DD-RSH-CAM gives an In_As center in arsenic(III) selenide (C2/m, monoclinic) (4i Wyckoff site, 6 Se neighbours, mean distance 2.68 Å) (remark: this charge state isn't settled) a distance between In and its nearest neighbor Se in the 0 charge state of 2.69 Å, an off-center distance of the In dopant, charge state 0 of 0.05 Å, a distance between In and its nearest neighbor Se in the -2 charge state of 2.72 Å and an off-center distance of the In dopant, charge state -2 of 0.21 Å.

r2SCAN+rVV10 predicts that an In_Mo center in 2H-molybdenum(IV) selenide (P6_3/mmc, hexagonal) (remark: this charge state isn't settled) has a distance between In and its nearest neighbor Se in the 0 charge state of 2.66 Å, an off-center distance of the In dopant, charge state 0 of 0.08 Å, a distance between In and its nearest neighbor Se in the -1 charge state of 2.66 Å and an off-center distance of the In dopant, charge state -1 of 0.07 Å.